Calculated properties

When the unimolecular gas-phase decomposition of SiH(OH)3 to SiH(OH)2 + OH is calculated with ωB97M-V//ωB97X-D3(BJ) (remark: not checked against measurements), the energy required to break the bond at T = 0 K is 5.82 eV. When the gas-phase dissociation AlH2(NMe3) → AlH(NMe3) + H is calculated with PBE0-D3(BJ)//ωB97X-D3(BJ) (remark: not checked against measurements), the energy required to break the bond at T = 0 K is 2.55 eV. We ran ωB97M-V//ωB97X-D3(BJ) on the gas-phase dissociation 1-C4H8 → C2H5 + C2H3 (parent molecule: 1-butene) (remark: not checked against measurements) and found that its energy required to break the bond at T = 0 K is 4.24 eV. We ran PBE0-D3(BJ)//ωB97X-D3(BJ) on the gas-phase dissociation MoCl2(NCMe) → MoCl2 + MeCN (NCMe: acetonitrile) (remark: not checked against measurements) and found that its energy required to break the bond at T = 0 K is 1.80 eV. We ran B2GP-PLYP-D3(BJ)//ωB97X-D3(BJ) on the gas-phase dissociation FeCp(SiH3)(CO)2 → FeCp(SiH3)(CO) + CO (remark: not checked against measurements; the double hybrid and the other functionals disagree; spin-contaminated) and found that its energy required to break the bond at T = 0 K is 3.08 eV. We ran PBE0-D3(BJ)//ωB97X-D3(BJ) on the gas-phase dissociation IrOCl4 → IrCl4 + O (remark: not checked against measurements) and found that its energy required to break the bond at T = 0 K is 2.92 eV. When the gas-phase dissociation AlMe2(OSiMe3) → AlMe(OSiMe3) + CH3 is calculated with ωB97M-V//ωB97X-D3(BJ) (remark: not checked against measurements), the energy required to break the bond at T = 0 K is 3.64 eV. When the gas-phase dissociation WS3 → WS2 + S is calculated with CCSD(T)//ωB97X-D3(BJ) (remark: not checked against measurements; some of this molecule's thresholds have a large triples correction; a ground state's spin is unsure), the energy required to break the bond at T = 0 K is 4.82 eV. We ran r²SCAN-D4//ωB97X-D3(BJ) on the gas-phase dissociation SnMe3(NH2) → SnMe3 + NH2 (remark: not checked against measurements) and found that its energy required to break the bond at T = 0 K is 3.07 eV. We ran r²SCAN-D4//ωB97X-D3(BJ) on the unimolecular gas-phase decomposition of Ti(SiH3)Cl3 to TiCl3 + SiH3 (remark: not checked against measurements) and found that its energy required to break the bond at T = 0 K is 1.72 eV. We ran PBE0-D3(BJ)//ωB97X-D3(BJ) on the gas-phase dissociation SbHF2 → SbF2 + H (remark: not checked against measurements) and found that its energy required to break the bond at T = 0 K is 2.59 eV. We ran r²SCAN-D4//ωB97X-D3(BJ) on the gas-phase dissociation MoCl(CO)3 → MoCl(CO)2 + CO (remark: not checked against measurements; a ground state's spin is unsure) and found that its energy required to break the bond at T = 0 K is 2.15 eV. When vapor-phase CH2=CHCN splitting into neutral CHCHCN and H fragments (parent molecule: acrylonitrile) is calculated with PBE0-D3(BJ)//ωB97X-D3(BJ) (remark: not checked against measurements), the energy required to break the bond at T = 0 K is 4.68 eV. We ran PBE0-D3(BJ)//ωB97X-D3(BJ) on the gas-phase dissociation Y(SH)2 → Y(SH) + SH (remark: not checked against measurements) and found that its energy required to break the bond at T = 0 K is 3.78 eV. We ran PBE0-D3(BJ)//ωB97X-D3(BJ) on H atom loss from gaseous SnHBr to form SnBr (remark: not checked against measurements) and found that its energy required to break the bond at T = 0 K is 2.40 eV. When Br atom loss from gaseous POBr2 to form POBr is calculated with r²SCAN-D4//ωB97X-D3(BJ) (remark: not checked against measurements), the energy required to break the bond at T = 0 K is 1.43 eV.